Simulation summary

cubic GaAs, Ga-site Hf, charge +1, atom: As with 3 Ga at 2.48 Å and 1 Hf at 2.57 Å, 2.6 Å from the defect
functional: HSE06 ΔSCF on r2SCAN geometries
remark: such values missed their lab check; one k-point can split like atoms by about 0.3 eV
As 3d binding energy shift with respect to the pristine bulk: 0.14 eV